Computed values

GaAl$_4$P$_4$As (#44), (100) face, 7.8 Å film | HSE06 | electron affinity: 4.04 eV
CuIrS2 (R-3m), (11-20) surface, 7.1 Å film | r²SCAN | electron affinity: 4.84 eV
calcium manganese chloride (CaMnCl₄) (P2/m), two-dimensional (2D) nanosheet, 2 layers thick | r²SCAN | electron affinity: 3.69 eV
Ga2PSb (Cm), (010) surface, 10.2 Å film | r²SCAN+D3(BJ) | electron affinity: 4.10 eV
Mn2NiO8 (P-3), sheet, 3 layers | HSE06 | electron affinity: 6.90 eV
2H-CdI$_2$, 2D sheet, 4 layers | LDA+SOC | electron affinity: 4.24 eV
InGaN2 (Pmc21), (100) surface, 8.3 Å film | r²SCAN+SOC | electron affinity: 4.54 eV
HfTeSe$_4$ (#10), 2D sheet, 4 layers | r²SCAN+D3(BJ) | electron affinity: 4.65 eV